- Al3Ru2 (#139), bromine trapped by the ruthenium vacancy: r²SCAN+rVV10 on rescaled r²SCAN geometries (remark: not checked against measurements; the small cell strains the interstitial, raising its energy) log10 of the vacancy-to-host-atom ratio at which half of the bromine is trapped at 100 °C -63.4, log10 of the vacancy-to-host-atom ratio at which half of the bromine is trapped at 400 °C -35.4, log10 of the vacancy-to-host-atom ratio at which half of the bromine is trapped at 800 °C -22.5
- non-crystalline Ga-Zn oxide of metal composition Ga:Zn = 1:2, Ga atom (with a share of the trapped electrons; neighbours O at 1.86, 1.92 and 1.96 Å; nearest metal Ga at 2.48 Å; 1.73 Å from the defect) at an O vacancy (charge 0; the missing O was bonded to 3 Ga; nearest metals Ga at 1.4 Å, Ga at 1.7 Å, Ga at 2.4 Å, Zn at 3.4 Å and Zn at 3.7 Å): r²SCAN ΔSCF (remark: not checked against measurements; a learned potential made the glass; includes a lasting rearrangement of the glass) Ga 2p core-level binding energy shift relative to the Ga average in the defect-free film -0.03 eV
- Si0.5Ge0.5(100)-(2×1), with one H on each dimer atom, after adsorbing 6.5 O per nm², 1.23 nm² cell: r²SCAN+rVV10 (remark: a rebuilt layer, which a real surface needn't reach; one random arrangement of the alloy) mean net atomic charge (Bader) before modification, surface Si that gains 1 added O neighbours 0.65 e, ⟨q_Bader⟩ after modification, surface Si coordinated by 1 added O 1.50 e
- reaction of adsorbed Rh(CH2CHCH2)3 with adsorbed H to give adsorbed Rh(CH2CHCH2)2 and adsorbed CH3CHCH2 on Rh(211) pre-covered with 11.2 H atoms per nm², surface cell area 1.78 nm²: harmonic transition-state theory on rev-vdW-DF2 (remark: this method missed its lab check on clean surfaces' barriers; a lower path, on which other bonds change too, may exist; the barrier may be too low, as DFT didn't follow the whole path; may be too fast, as any rise to the separated fragments isn't counted) log10 of the forward rate constant in s⁻¹ at 200 °C, per site at unit coverages 8.3, log10 of the forward rate constant in s⁻¹ at 300 °C, per site at unit coverages 9.3, log10 of the forward rate constant in s⁻¹ at 400 °C, per site at unit coverages 10.1
- α-cristobalite SiO2(101) at a hydroxyl coverage of 4.9 nm⁻² (one OH per silanol Si), reaction O-Si(SiCl3)Cl2* + iPrOH → O-Si(SiCl3)Cl(OiPr)* + HCl (co-reactant's ligand exchange; following O-H* + Si2Cl6 → O-Si(SiCl3)Cl2* + HCl; the grafted Si is bonded to one O of the surface; SiCl3 = trichlorosilyl), 1.63 nm² supercell: HSE06-D3(BJ)//r²SCAN+rVV10 E_LUMO − E_vac of the slab after reaction, with any gaseous byproduct removed -1.23 eV
- amorphous In-Ga-Zn-O (In:Ga:Zn = 2:3:1), O atom (bonded to 1 In and 2 Ga; 2.80 Å from the defect) at an O vacancy holding one H (charge +1; as H on metal; the missing O was bonded to 1 In and 2 Ga; nearest metals Ga at 1.8 Å, In at 2.2 Å, Ga at 2.5 Å, Ga at 3.4 Å and Ga at 3.8 Å): LAK on r²SCAN geometries (remark: such values missed their lab check; a learned potential made the glass) nuclear quadrupole coupling constant C_Q of ¹⁷O 4.02 MHz
- 8-formula-unit SrTiO3 perovskite supercell with 6 Ca substituted for Sr and 6 Hf for Ti, one special quasirandom structure, stress-free geometry, space group P1, pseudocubic a ≤ b ≤ c, mechanically clamped single domain at 0 K: DFT (PBEsol) (remark: not checked against measurements; the perovskite cell's tilts and polarity may come from its cation order; the cell is polar, so this may be a frozen ferroelectric's response; omits the quantum motion that keeps real SrTiO3 non-polar) effective dielectric constant along the a axis over a ±1 MV/cm field range 55.6, electric-field-induced polarisation at 1 MV/cm along the stiffer of the ±a directions 4.61 μC cm⁻², stored energy density at 1 MV/cm along a (stiffer field polarity) 2.25 J/cm³, induced dipole moment per unit volume along a at 1 MV/cm (softer bias polarity) 5.05 μC cm⁻², energy stored per unit volume at 1 MV/cm along a, in the more easily polarised sense 2.53 J/cm³
- bare (0001) β-Si3N4, N atom (bonded to 2 C and Sn, and to Si of the surface; one of 2 alike) of intact adsorbed Sn(NMe2)4, coverage 0.67 × 10¹⁴ cm⁻²: r²SCAN ΔSCF on r²SCAN+rVV10 geometries (remark: not checked against measurements; the surface is metastable, as it has a lower form) N 1s core-electron binding energy shift (ΔCEBE) relative to N attached to 2 C and one Sn in gaseous Sn(N(CH3)2)4 1.66 eV, N 1s core-level shift in the initial-state approximation, referenced to N bonded to 2 C and Sn in gaseous tetrakis(dimethylamino)tin 2.89 eV, final-state (screening) part of the N 1s shift relative to N bonded to 2 C and Sn in gaseous Sn(NMe2)4 -1.23 eV